Compound	Space group	Case	Functional	Remark	Result
tetragonal Ta₃MoRu₁₀Co₂	I4/mmm, No. 139	-	BEEF-vdW	-	electronic density of states near the Fermi level (within about 0.4 eV) 1.091 states/eV per atom
Mo4Al3	I4/mmm	neutral Mo vacancy (next to 5 Al and 9 Mo), 35-atom cell	LDA	-	electronic density of states near the Fermi level (within about 0.4 eV) 0.506 states/eV per atom
4Hb-tantalum(IV) sulfide	-	gadolinium on the tantalum site (site 1 of 2), 1-in-12 replacement	HSE06+D3(BJ)	-	electronic density of states near the Fermi level (within about 0.4 eV) 0.327 states/eV per atom; spin polarization near E_F 27.30 %; M_tot per cell 3.426 μ_B; maximum local spin moment 7.025 μ_B
orthorhombic ordered Ge₁.₅Si₁.₅C	Pmm2, No. 25	neutral silicon vacancy defect (site 1 of 3), cell size N_atoms = 32	GFN1-xTB (tight binding)	-	electronic density of states near the Fermi level (within about 0.4 eV) 0.152 states/eV per atom
rhombohedral Y₈GaTe₄S₃	R3̄m, No. 166	selenium on the tellurium site (site 1 of 2), 1-in-8 replacement	PBEsol	-	electronic density of states near the Fermi level (within about 0.4 eV) 0.389 states/eV per atom
hexagonal SrAuSi	P6̄m2, No. 187	gallium on the silicon site, 1-in-8 replacement	PBEsol	-	electronic density of states near the Fermi level (within about 0.4 eV) 0.569 states/eV per atom
cubic VPd₃	Pm3̄m, No. 221	lead on the vanadium site, 12.5% Pb substitution	PBEsol	not the ground state	electronic density of states near the Fermi level (within about 0.4 eV) 0.938 states/eV per atom; spin polarization near E_F 66.41 %; M_tot per cell 7.968 μ_B; maximum local spin moment 1.515 μ_B
CrRh	P4/mmm	Pd substituting for Rh, 1 in 16	r2SCAN	-	electronic density of states near the Fermi level (within about 0.4 eV) 0.972 states/eV per atom
MgRh4Zn2In	P4/mmm	neutral In-on-Zn antisite (site 2 of 2), 32-atom cell	BEEF-vdW	-	electronic density of states near the Fermi level (within about 0.4 eV) 0.538 states/eV per atom
tetragonal MgSn₃	I4/mmm, No. 139	-	HSE06	-	electronic density of states near the Fermi level (within about 0.4 eV) 0.455 states/eV per atom
tetragonal Ti₂Pd₉Ge	P4/mmm, No. 123	zinc on the palladium site (site 3 of 4), 1-in-36 replacement	HISS	-	electronic density of states near the Fermi level (within about 0.4 eV) 0.284 states/eV per atom
Mn3FeNi12	Cmmm	neutral Ni vacancy (site 3 of 5), 32-atom cell	r2SCAN	-	electronic density of states near the Fermi level (within about 0.4 eV) 0.617 states/eV per atom; spin polarization near E_F -40.94 %; M_tot per cell 43.57 μ_B; maximum local spin moment 3.720 μ_B